First-principles data

Mo2CSi in Pmm2 by r2SCAN → mean density of states in a window of roughly ±0.2 eV centred on EF 0.478 states/eV per atom, mean Fermi speed 4.014 10⁵ m/s, free-carrier plasma energy averaged over all directions 4.359 eV, direction-averaged ρλ 12.47 10⁻¹⁶ Ω m²
hexagonal ZrWGe in P-62m by HSE03 → mean density of states in a window of roughly ±0.2 eV centred on EF 0.894 states/eV per atom
orthorhombic VRh in Cmmm, +4.5% biaxial strain in the (100) plane, other dimensions held by MS2 → mean density of states in a window of roughly ±0.2 eV centred on EF 0.505 states/eV per atom, mean Fermi speed 3.075 10⁵ m/s
hexagonal HgMoN2 in P63mc by PBEsol+SOC → mean density of states in a window of roughly ±0.2 eV centred on EF 0.209 states/eV per atom
tetragonal ZrNi2Si2 in I4/mmm, +2.4% biaxial strain in the (001) plane, other dimensions held by TM → mean density of states in a window of roughly ±0.2 eV centred on EF 0.568 states/eV per atom, strain energy per atom 17.37 meV/atom, average in-plane stress (σxx + σyy)/2 (tensile > 0) 8.655 GPa
orthorhombic HfMo3C4 in Cmmm by r2SCAN → mean density of states in a window of roughly ±0.2 eV centred on EF 0.524 states/eV per atom
FePd2Cu in P4/mmm, -0.75% uniaxial strain along [001] by r2SCAN → mean density of states in a window of roughly ±0.2 eV centred on EF 0.582 states/eV per atom, mean Fermi speed 4.940 10⁵ m/s, spin polarisation near the Fermi level -57.97 %, maximum site-projected spin moment 3.370 μB
hexagonal LaAuSn in P63mc, +1% biaxial strain in the (0001) plane by LDA (remark: doubtful: the average over energy may be far from the value at the Fermi level itself, and can even change the other way) → mean density of states in a window of roughly ±0.2 eV centred on EF 0.241 states/eV per atom